First-principles data

1. half-Heusler AsCoZr, under biaxial strain of +2.4% in the (001) plane, other dimensions fixed: r²SCAN-L strain energy E_s 19.34 meV per atom, mean biaxial stress (tension positive) 7.783 GPa
2. ScInN2 [P-4m2], +0.75% uniaxial strain along [001]: DFT (PBEsol) strain energy E_s 0.157 meV per atom, uniaxial stress σ (positive in tension) 0.535 GPa
3. SnSb2Te4 [R-3m], +2.4% biaxial strain in the (0001) plane: rVV10 strain energy E_s 7.368 meV per atom, mean biaxial stress (tension positive) 1.410 GPa
4. Ca2Cd3Se4Te [#8], ε_[100] = +0.75%, uniaxial: r2SCAN meta-GGA strain energy E_s 0.339 meV per atom, uniaxial stress σ (positive in tension) 0.571 GPa
5. rocksalt gallium nitride [#225], ε_[001] = -1%, uniaxial: r2SCAN meta-GGA strain energy E_s 0.819 meV per atom, uniaxial stress σ (positive in tension) -2.693 GPa
6. In3Al4P7 [R3m], +2.4% uniaxial strain along [1-100]: PBEsol+D3(BJ) strain energy E_s 4.181 meV per atom, uniaxial stress σ (positive in tension) 2.534 GPa
7. MoSeTe [R3m], +1.5% biaxial strain in the (0001) plane: r²SCAN+rVV10 strain energy E_s 5.502 meV per atom, mean biaxial stress (tension positive) 2.603 GPa
8. Rb2K2SeS [Pmn21], -0.5% biaxial strain in the (010) plane: DFT (PBEsol) strain energy E_s 0.199 meV per atom, mean biaxial stress (tension positive) -0.193 GPa
9. ordered GaSe0.75S0.25 [#186], -2.4% biaxial strain parallel to (0001): SevenNet-0+D3(BJ) (machine-learned potential) strain energy E_s 8.974 meV per atom, mean biaxial stress (tension positive) -2.643 GPa
10. In3Ru [#136], +1.2% biaxial strain parallel to (110): DFT (PBEsol) strain energy E_s 3.456 meV per atom, mean biaxial stress (tension positive) 2.055 GPa
11. chalcopyrite magnesium germanium phosphide, +2% biaxial strain parallel to (100): r²SCAN+D3(BJ)-ATM strain energy E_s 5.513 meV per atom, mean biaxial stress (tension positive) 1.985 GPa
12. CdHg2Zn2Se5 [I-4m2], -1% biaxial strain in the (001) plane: r2SCAN meta-GGA strain energy E_s 0.884 meV per atom, mean biaxial stress (tension positive) -0.539 GPa